Task: estimate the r2SCAN+rVV10 result for La3ZrSb5 in P63/mcm.
Answer: net spin moment 0.0 Bohr magnetons per atom

Task: estimate the r²SCAN result for AuBe2Cu3 in C2221.
Answer: average volume per atom 11 Å³ per atom

Q: What does HSE give for cadmium monofluoride in I4/mmm?
A: The net spin moment is 0.0 Bohr magnetons per atom.

Task: estimate the HSE result for Tl3VO4 in I-43m.
Answer: calculated band gap 3.1 eV